Cs2SiS3 (C2/m); r2SCANh; net magnetic moment μ 0.00 Bohr magnetons per atom
Rh2MnNiO6 (R3); r2SCAN+U; net magnetic moment μ 0.10 Bohr magnetons per atom
CdMg2P2 (P-3m1); DFT-r2SCAN; net magnetic moment μ 0.00 Bohr magnetons per atom
Sb2O3 (Cmme); DFT-PBE; net magnetic moment μ 0.00 Bohr magnetons per atom
CoKCl3 (P4/mmm); r2SCAN+rVV10; net magnetic moment μ 0.00 Bohr magnetons per atom
CeOs4P12 (Im-3); r2SCAN+rVV10; net magnetic moment μ 0.00 Bohr magnetons per atom
CoTaTi (Fddd); DFT-PBE; net magnetic moment μ 0.00 Bohr magnetons per atom
VCaO2 (Fd-3m); DFT-r2SCAN; net magnetic moment μ 0.00 Bohr magnetons per atom
WCrCl6 (P-31m); r2SCAN+U+rVV10; net magnetic moment μ 0.75 Bohr magnetons per atom
Sc2LiSbO6 (P21/c); DFT-r2SCAN; net magnetic moment μ 0.00 Bohr magnetons per atom
Mo2BP (Amm2); DFT-r2SCAN; net magnetic moment μ 0.00 Bohr magnetons per atom
FeCuYBaO5 (P4mm); r2SCAN+U; net magnetic moment μ 0.00 Bohr magnetons per atom
CrKOF2 (P4/mmm); DFT-PBE; net magnetic moment μ 0.60 Bohr magnetons per atom
Nb2SrBa3O9 (P63/m); DFT-r2SCAN; net magnetic moment μ 0.00 Bohr magnetons per atom
VF4 (Cmce); r2SCAN+U+rVV10; net magnetic moment μ 0.00 Bohr magnetons per atom
AlLaSiO5 (P31); DFT-r2SCAN; net magnetic moment μ 0.00 Bohr magnetons per atom